compound; space group; system; theory; remark; result
HfZrMo2Si2; Pmn21; -; AM05; doubtful: it includes the strain energy of another functional's geometry; E_form -0.8 eV/atom
Bi2TeSe3Cl8; #1; -; vdW-DF-cx; doubtful; electron band mass 3.78 m_0
InAuSr; #62; -; PET-OMat-S (machine-learned potential); -; E_form -0.7 eV/atom
ordered NaCl0.8Br0.2; #12; -; r2SCAN+D3(BJ); -; electron band mass 0.39 m_0
Ba3Fe2O5Te; P4/mmm; -; DFT (r2SCAN); not the ground state; "unit-cell parameter a 4.062 Å; unit-cell parameter c 12.09 Å"
MnCuYGe2; #119; neutral Mn vacancy, periodic cell with 25 atoms; DFT (r2SCAN); -; "average displacement of first-nearest-neighbor atoms away from the defect site -0.159 Å; maximum atomic displacement in the host lattice 0.160 Å"
Sn2CaS3; #139; (110) surface, 5.7 Å thick; hybrid DFT (HSE06); -; E_vac − E_VBM 4.6 eV
Ba3HfSn2O9; P-3m1; In substituting for Sn, 1 in 6; vdW-DF-cx; doubtful; total magnetic moment per cell 0.915 μ_B